formula	space group	system	method	remark	result
monoclinic HfO₂	No. 14	defect pair of a substitutional Sr impurity at the Hf site and a substitutional W impurity at the Hf site, charge +1, spin 1/2, about C1 symmetry, nucleus: O with 2 Hf at 2.03 to 2.08 Å, 1 O at 2.07 Å and 1 Sr at 2.37 Å, with the most spin	HSE06	this charge is never the stable one	¹⁷O isotropic hyperfine coupling constant -56.8 MHz; A_dip(¹⁷O) (A∥ = A_iso + 2A_dip) -86.7 MHz; e²qQ/h for ¹⁷O -8.40 MHz; η_EFG 0.29; Voronoi spin population of the atom 0.529 electrons; Ns↑ − Ns↓ in the atom's PAW sphere 0.011 electrons
baddeleyite (ZrO₂)	-	substitutional Fe impurity at the Zr site, charge -2, spin 2, about C1 symmetry, nucleus: O with 3 Zr at 2.11 to 2.21 Å and 1 Fe at 2.24 Å, 2.24 Å from the atom with the most spin, mean of 2 alike	r2SCAN on HSE06 geometries	in a test radical the isotropic part was over 25% off the all-electron value	¹⁷O isotropic hyperfine coupling constant -8.13 MHz; A_dip(¹⁷O) (A∥ = A_iso + 2A_dip) -1.41 MHz
HfZrO4	Pc	C on O's site next to F on O's site, polar orthorhombic phase, Hf and Zr in alternate (001) planes, charge 0, spin 1/2, on the O site with 1 Hf and 2 Zr at a mean 2.11 Å and the O site with 2 Hf and 2 Zr at a mean 2.19 Å, about C1 symmetry, nucleus: O with 2 Hf at 2.07 to 2.12 Å and 1 Zr at 2.14 Å, 4.3 Å from the atom with the most spin	r2SCAN on HSE06 geometries	this charge is never the stable one; in a test radical the isotropic part was over 25% off the all-electron value	¹⁷O isotropic hyperfine coupling constant -11.6 MHz; A_dip(¹⁷O) (A∥ = A_iso + 2A_dip) -3.42 MHz
θ-Al2O3	C2/m	N on O's site next to interstitial H, charge -1, spin 1/2, on the O site with 3 Al at a mean 1.83 Å, about Cs symmetry, nucleus: O with 3 Al at 1.79 to 1.86 Å, 2.39 Å from the atom with the most spin, mean of 2 alike	r2SCAN on HSE06 geometries	this charge is never the stable one; in a test radical the isotropic part was over 25% off the all-electron value	¹⁷O isotropic hyperfine coupling constant -69.3 MHz; A_dip(¹⁷O) (A∥ = A_iso + 2A_dip) -4.72 MHz
monoclinic Ga₂O₃	-	defect pair of a substitutional Fe impurity at the Ga site and a substitutional Zn impurity at the Ga site, charge +1, spin 3/2, on the Ga site with 4 O at a mean 1.84 Å and the Ga site with 6 O at a mean 2.00 Å, about C1 symmetry, nucleus: O with 1 Fe at 1.81 Å and 2 Ga at 1.93 to 2.07 Å, 1.81 Å from the atom with the most spin	DD-PBE0 on HSE06 geometries	the ground state is unsure	¹⁷O isotropic hyperfine coupling constant -7.34 MHz; A_dip(¹⁷O) (A∥ = A_iso + 2A_dip) 7.94 MHz; e²qQ/h for ¹⁷O -6.93 MHz; Voronoi spin population of the atom 0.041 electrons
bixbyite In₂O₃	No. 206	substitutional Bi impurity at the In site, charge +1, spin 1/2, on the In site with 6 O at a mean 2.19 Å, about C2 symmetry, nucleus: O with 3 In at 2.16 to 2.25 Å and 1 Bi at 2.25 Å, 2.25 Å from the atom with the most spin, mean of 2 alike	PBEsol on HSE06 geometries	-	¹⁷O isotropic hyperfine coupling constant -30.9 MHz; A_dip(¹⁷O) (A∥ = A_iso + 2A_dip) -16.1 MHz; e²qQ/h for ¹⁷O 0.72 MHz; Voronoi spin population of the atom 0.104 electrons
cubic Y₂O₃	-	defect pair of a substitutional Hf impurity at the Y site and an interstitial H atom, charge +1, spin 1/2, on the Y site with 6 O at a mean 2.28 Å, about C1 symmetry, nucleus: O with 4 Y at 2.24 to 2.33 Å and 1 H at 2.52 Å, 2.52 Å from the atom with the most spin	r2SCAN on HSE06 geometries	this charge is never the stable one; in a test radical the isotropic part was over 25% off the all-electron value	¹⁷O isotropic hyperfine coupling constant -15.3 MHz; A_dip(¹⁷O) (A∥ = A_iso + 2A_dip) -9.36 MHz
InGaZnO₄	No. 10	defect pair of a substitutional Li impurity at the Zn site and a substitutional W impurity at the In site, Ga and Zn ordered in rows, charge 0, spin 1, on the In site with 6 O at a mean 2.19 Å, about C1 symmetry, nucleus: O with 1 W at 1.98 Å, 1 Li at 2.05 Å and 2 In at 2.17 to 2.21 Å, 1.98 Å from the atom with the most spin	PBEsol on HSE06 geometries	sensitive to the k-mesh	¹⁷O isotropic hyperfine coupling constant -6.75 MHz; A_dip(¹⁷O) (A∥ = A_iso + 2A_dip) -2.75 MHz; e²qQ/h for ¹⁷O 2.22 MHz; Voronoi spin population of the atom 0.048 electrons